Calculated properties

r2SCAN run on ZnTh(BO₃)₂ [P4̄n2, no. 118] finished: calculated band gap = 4.66 eV